Simulation summary

orthorhombic Zr3AlN (space group Cmcm), geometry optimized at the r²SCAN level, axis convention a < c < b by HSE06 -> ρλ along the a axis at constant λ 8.40 ×10⁻¹⁶ Ω m², (ρ₀λ)_b, constant mean free path 61.3 ×10⁻¹⁶ Ω m², product of bulk resistivity and electron mean free path for current along c, with constant mean free path 20.0 ×10⁻¹⁶ Ω m², ρ·λ (constant-MFP model, with ρ taken as 3/Tr σ) 16.2 ×10⁻¹⁶ Ω m²
3R-tantalum carbosulfide, r2SCAN-relaxed structure by r²SCAN + spin-orbit coupling (remark: without dispersion, so weakly bound layers or chains may lie too far apart) -> ρλ along the a axis at constant λ 13.7 ×10⁻¹⁶ Ω m², product of bulk resistivity and electron mean free path for current along c, with constant mean free path 294 ×10⁻¹⁶ Ω m², ρ·λ (constant-MFP model, with ρ taken as 3/Tr σ) 20.0 ×10⁻¹⁶ Ω m²
orthorhombic Lu5Ni2In4 (space group Pbam), r²SCAN meta-GGA geometry, axes labelled b, a, c from longest to shortest by PBEsol -> ρλ along the a axis at constant λ 25.8 ×10⁻¹⁶ Ω m², (ρ₀λ)_b, constant mean free path 42.1 ×10⁻¹⁶ Ω m², product of bulk resistivity and electron mean free path for current along c, with constant mean free path 12.3 ×10⁻¹⁶ Ω m², ρ·λ (constant-MFP model, with ρ taken as 3/Tr σ) 20.9 ×10⁻¹⁶ Ω m²
pyrite-type copper disulfide, r2SCAN-relaxed structure by r2SCAN -> ρ₀ × λ, isotropic constant electron mean free path 12.9 ×10⁻¹⁶ Ω m²
ZrIn2 (space group I41/amd), r2SCAN structure by LAK -> ρλ along the a axis at constant λ 22.0 ×10⁻¹⁶ Ω m², product of bulk resistivity and electron mean free path for current along c, with constant mean free path 34.8 ×10⁻¹⁶ Ω m², ρ·λ (constant-MFP model, with ρ taken as 3/Tr σ) 25.1 ×10⁻¹⁶ Ω m²
orthorhombic scandium monogermanide (space group Cmcm), r²SCAN meta-GGA geometry, axes labelled b, a, c from longest to shortest by r2SCAN -> ρλ along the a axis at constant λ 50.4 ×10⁻¹⁶ Ω m², (ρ₀λ)_b, constant mean free path 29.5 ×10⁻¹⁶ Ω m², product of bulk resistivity and electron mean free path for current along c, with constant mean free path 7.39 ×10⁻¹⁶ Ω m², ρ·λ (constant-MFP model, with ρ taken as 3/Tr σ) 15.9 ×10⁻¹⁶ Ω m²
orthorhombic TiPdGe (space group Pnma), relaxed using the r2SCAN functional, b the shortest axis and c the longest by LAK (remark: its Fermi surface is small, so slight doping could change this greatly) -> ρλ along the a axis at constant λ 201 ×10⁻¹⁶ Ω m², (ρ₀λ)_b, constant mean free path 129 ×10⁻¹⁶ Ω m², product of bulk resistivity and electron mean free path for current along c, with constant mean free path 177 ×10⁻¹⁶ Ω m², ρ·λ (constant-MFP model, with ρ taken as 3/Tr σ) 163 ×10⁻¹⁶ Ω m²
Nb3In (space group Pm-3n), r2SCAN structure by LAK (remark: the lattice has imaginary phonons at 295 K in one or more functionals) -> ρ₀ × λ, isotropic constant electron mean free path 8.84 ×10⁻¹⁶ Ω m²